First-principles data

Pb<sub>2</sub>CdS<sub>3</sub>(100) surface (Immm) (8.0 Å thick layer) was studied in r²SCAN, where its surface energy γ equals 0.42 J/m^2.
Within r²SCAN, ScBiSe(110) surface (P4/nmm) (10.8 Å thick layer) is found to have a surface energy γ of 0.38 J/m^2.
Within GGA-PBEsol, Mg<sub>3</sub>Ir<sub>2</sub>PtIn<sub>3</sub>(10-10) surface (P-62m) (13.2 Å thick layer) is found to have a surface energy γ of 1.24 J/m^2.
Sr<sub>2</sub>CuSi(11-20) surface (R3m) (8.3 Å thick layer) was studied in MS-B86bl (remark: doubtful: it includes the strain energy of another functional's geometry), where its surface energy γ equals 0.63 J/m^2.
Ta<sub>3</sub>W<sub>2</sub>Mo<sub>3</sub>(010) surface (Immm) (4.5 Å thick layer) was studied in GGA-PBEsol, where its surface energy γ equals 3.16 J/m^2.
Within DFT-LDA, PdAuAl<sub>4</sub>(101) surface (P4/mmm) (3.4 Å thick layer) (remark: doubtful: it includes the strain energy of another functional's geometry) is found to have a surface energy γ of 1.11 J/m^2.
Within DFT-LDA, Ti<sub>8</sub>ZnSb<sub>2</sub>(100) surface (C2/m) (13.5 Å thick layer) (remark: doubtful: it includes the strain energy of another functional's geometry) is found to have a surface energy γ of 1.59 J/m^2.
TiV<sub>2</sub>N(100) surface (P4/nmm) (6.0 Å thick layer) was studied in r²SCAN+D3(BJ)-ATM, where its surface energy γ equals 3.22 J/m^2.
NbRhNi(100) surface (Amm2) (13.5 Å thick layer) was studied in MS0 (remark: doubtful: it includes the strain energy of another functional's geometry), where its surface energy γ equals 2.54 J/m^2.
Within MACE-MPA-0 (machine-learned potential), the (11-20) surface of KTlI2 (R-3m) (4.9 Å film) is found to have a surface energy γ of 0.11 J/m^2.
AgCuAl<sub>4</sub>(11-20) surface (P3m1) (5.7 Å thick layer) was studied in GGA-PBEsol (remark: doubtful: the cells may differ in a second way, such as a distortion that only some of them made, so their differences needn't come from the stated change), where its surface energy γ equals 1.11 J/m^2.
The (001) surface of Sc2TiO5 (Cmcm) (10.0 Å film) was studied in vdW-DF3-opt1 (remark: doubtful: it includes the strain energy of another functional's geometry), where its surface energy γ equals 1.11 J/m^2.